DFT results

the reaction GaH₂F(g) + e⁻ → GaH₂(g) + F⁻(g) was studied in B2GP-PLYP-D3(BJ)//ωB97X-D3(BJ) (remark: not checked against measurements), where its thermochemical threshold energy at 0 K equals 2.34 eV.
Within B2GP-PLYP-D3(BJ)//ωB97X-D3(BJ), the process CFCl₃(g) + e⁻ → CFCl₂(g) + Cl⁺(g) + 2e⁻ (remark: this method's mean absolute error is over its lab check's limit) is found to have a thermochemical threshold energy at 0 K of 15.97 eV.
the Ta(SH)₄⁺ + SH⁻ channel in the electron-impact ion-pair dissociation of gas-phase Ta(SH)₅ was studied in B2GP-PLYP-D3(BJ)//ωB97X-D3(BJ) (remark: not checked against measurements), where its thermochemical threshold energy at 0 K equals 7.21 eV.
Within PBE0-D3(BJ)//ωB97X-D3(BJ), the dissociative attachment process e + SiCl(OSiH₃) → Cl + Si(OSiH₃)⁻ in the gas phase (remark: not checked against measurements) is found to have a thermochemical threshold energy at 0 K of 3.74 eV.
Within B2GP-PLYP-D3(BJ)//ωB97X-D3(BJ), the process SnClBr(g) + e⁻ → SnBr(g) + Cl⁺(g) + 2e⁻ (remark: not checked against measurements) is found to have a thermochemical threshold energy at 0 K of 16.75 eV.
Within r²SCAN-D4//ωB97X-D3(BJ), the gas-phase dissociative ionization e⁻ + CH2OMe → HCHO⁺ + CH3 + 2 e⁻ (parent molecule: methoxymethyl radical) (remark: not checked against measurements) is found to have a thermochemical threshold energy at 0 K of 10.99 eV.
the gas-phase dissociative electron attachment e⁻ + GaH(PH3) → Ga(PH3)⁻ + H was studied in r²SCAN-D4//ωB97X-D3(BJ) (remark: not checked against measurements), where its thermochemical threshold energy at 0 K equals 2.16 eV.
the gas-phase electron-impact dissociative ionization PdI + e⁻ → Pd⁺ + I + 2e⁻ was studied in r²SCAN-D4//ωB97X-D3(BJ) (remark: not checked against measurements; includes a large, rough spin-orbit shift), where its thermochemical threshold energy at 0 K equals 10.74 eV.
Within ωB97M-V//ωB97X-D3(BJ), the gas-phase electron-impact dissociative ionization e + MoHF₅ → MoF₅⁺ + H + 2e (remark: not checked against measurements) is found to have a thermochemical threshold energy at 0 K of 11.29 eV.
Within r²SCAN-D4//ωB97X-D3(BJ), the gas-phase dissociative electron attachment e⁻ + HiPr-amd → (CH3)2CHNC(CH3)NH⁻ + iPr (parent molecule: N,N'-diisopropylacetamidine) (remark: not checked against measurements) is found to have a thermochemical threshold energy at 0 K of 1.15 eV.
gas-phase dissociative attachment (e + TeO₂(OH)₂ → OH⁻ + TeO₂(OH)) was studied in r²SCAN-D4//ωB97X-D3(BJ) (remark: not checked against measurements), where its thermochemical threshold energy at 0 K equals 1.00 eV.
the dissociative attachment process e + InClBr₂ → Cl + InBr₂⁻ in the gas phase was studied in CCSD(T)//ωB97X-D3(BJ) (remark: not checked against measurements), where its thermochemical threshold energy at 0 K equals 0.28 eV.
Within PBE0-D3(BJ)//ωB97X-D3(BJ), the gas-phase dissociative ionization e⁻ + AlMe(NEt2) → AlMe⁺ + NEt2 + 2 e⁻ (remark: not checked against measurements) is found to have a thermochemical threshold energy at 0 K of 10.00 eV.
Within PBE0-D3(BJ)//ωB97X-D3(BJ), the gas-phase dissociative ionization e⁻ + EtCOMe → CH3CO + C2H5⁺ + 2 e⁻ (parent molecule: 2-butanone) is found to have a thermochemical threshold energy at 0 K of 11.59 eV.
Within CCSD(T)//ωB97X-D3(BJ), the gas-phase electron-impact dissociative ionization e + GeF₃I → GeF₃⁺ + I + 2e (remark: not checked against measurements) is found to have a thermochemical threshold energy at 0 K of 12.81 eV.
the gas-phase DEA channel AsH₂(CH=CH2) + e⁻ → C₂H₃⁻ + AsH₂ was studied in CCSD(T)//ωB97X-D3(BJ) (remark: not checked against measurements), where its thermochemical threshold energy at 0 K equals 2.34 eV.
Within r²SCAN-D4//ωB97X-D3(BJ), the gas-phase dissociative ionization e⁻ + Zr(NCO)(OMe)3 → Zr(OMe)3 + NCO⁺ + 2 e⁻ (remark: not checked against measurements) is found to have a thermochemical threshold energy at 0 K of 16.84 eV.
the gas-phase ion-pair formation e⁻ + ScCl2(SH) → ScCl(SH)⁺ + Cl⁻ + e⁻ was studied in r²SCAN-D4//ωB97X-D3(BJ) (remark: not checked against measurements), where its thermochemical threshold energy at 0 K equals 8.43 eV.
Within PBE0-D3(BJ)//ωB97X-D3(BJ), the gas-phase dissociative electron attachment e⁻ + GaMe → Ga⁻ + CH3 (remark: not checked against measurements; an atom's spin-orbit lowering may be too small) is found to have a thermochemical threshold energy at 0 K of 2.27 eV.
the gas-phase ion-pair formation e⁻ + Ge(OMe)3 → Ge(OMe)2⁻ + OCH3⁺ (rearranged) + e⁻ was studied in CCSD(T)//ωB97X-D3(BJ) (remark: not checked against measurements), where its thermochemical threshold energy at 0 K equals 8.49 eV.
the dissociative attachment process e + IrO₂ → O + IrO⁻ in the gas phase was studied in r²SCAN-D4//ωB97X-D3(BJ) (remark: not checked against measurements), where its thermochemical threshold energy at 0 K equals 3.56 eV.
Within B2GP-PLYP-D3(BJ)//ωB97X-D3(BJ), the TiCl₄⁻ + PH₃ channel of dissociative attachment to TiCl₄(PH₃) in the gas phase (remark: not checked against measurements) is found to have a thermochemical threshold energy at 0 K of -2.39 eV.
the gas-phase dissociative electron attachment e⁻ + TiF4(PMe3) → TiF4⁻ + PMe3 was studied in r²SCAN-D4//ωB97X-D3(BJ) (remark: not checked against measurements), where its thermochemical threshold energy at 0 K equals -0.45 eV.
Within PBE0-D3(BJ)//ωB97X-D3(BJ), the dissociative attachment process e + ReOF₅ → O + ReF₅⁻ in the gas phase (remark: not checked against measurements) is found to have a thermochemical threshold energy at 0 K of 1.61 eV.